DFT results

compound, symmetry, case, functional, result
hexagonal CsCuCl3, "P6122, No. 178", -, r2SCAN+rVV10, spin polarisation of a current along its best direction 0.0 %; largest altermagnetic splitting 0.00 eV; mean altermagnetic splitting 0.000 eV; lead of the best altermagnetic order over the best other -8.1 meV per magnetic atom
rhombohedral Cu2NiSnS5, "R3m, No. 160", -, r2SCAN, volume 18.6 Å³ per atom
hexagonal CsPd3TlPb4, "P6/mmm, No. 191", -, r2SCAN, volume 30.4 Å³ per atom
monoclinic TcO2·2H2O, "C2/c, No. 15", -, r2SCAN, calculated band gap 0.00 eV
hexagonal LiIrB, "P63/mmc, No. 194", spin polarization neglected, r2SCAN, formation energy -0.25 eV per atom
NaAgZn2F6, Fm-3m, -, r2SCAN, formation energy -2.34 eV per atom
trigonal NaPbFe2O6, "P312, No. 149", -, r2SCAN, volume 14.0 Å³ per atom
tetragonal LiMgAs, "P4/nmm, No. 129", -, r2SCAN, net magnetic moment 0.00 μB per atom
tetragonal Mn2TiO6, "P42/mnm, No. 136", -, r2SCAN, calculated least direct gap 0.87 eV
tetragonal KInSe2, "I-42d, No. 122", -, r2SCAN+rVV10, net magnetic moment 0.00 μB per atom
triclinic MnCrTi2O6, "P1, No. 1", -, r2SCAN+U, lead of parallel spins over the best other order -55 meV per magnetic atom
monoclinic Y2Pd3Te3, "Cc, No. 9", -, r2SCAN+rVV10, volume 25.4 Å³ per atom
orthorhombic Cd3Zn2Al2Te8, "F222, No. 22", -, r2SCAN, formation energy -0.55 eV per atom
monoclinic NaLi2BeAlS4, "C2/m, No. 12", -, r2SCANh, calculated least direct gap 4.33 eV; density 1.95 g/cm³; energy above competing phases 82 meV/atom
orthorhombic Ba2Sb, "Pnma, No. 62", -, r2SCAN+rVV10, largest atomic moment 0.18 μB; magnetisation 0.09 T; size of the spin polarisation at Fermi level 44 %; lead of parallel spins over the best other order 81 meV per magnetic atom
triclinic CaCoMnO5, "P-1, No. 2", -, PBE+U, calculated least direct gap 1.05 eV
monoclinic C3H2N2Cl12, "C2, No. 5", -, r2SCAN+D4, density 1.93 g/cm³; energy above competing phases 126 meV/atom
hexagonal SrNiAs, "P63/mmc, No. 194", -, r2SCAN, volume 21.5 Å³ per atom
tetragonal Li3Fe5S8, "P-4, No. 81", -, r2SCAN, volume 19.4 Å³ per atom
orthorhombic BaFe2S3, "Cmcm, No. 63", -, HSE06, calculated least direct gap 2.27 eV
Y2BiS3Cl3, Pmmn, -, r2SCAN+D4, formation energy -1.95 eV per atom
monoclinic TlAg2O3, "C2/m, No. 12", -, r2SCAN, density 8.23 g/cm³; energy above competing phases 44 meV/atom; cohesive energy 3.10 eV/atom
monoclinic FeGaO(PO4), "C2/m, No. 12", -, r2SCAN, formation energy -2.05 eV per atom
Ba2Si, Pnma, -, DD-RSH-CAM with spin-orbit coupling, calculated excess of the least direct gap over the band gap by DD-RSH-CAM 0.00 eV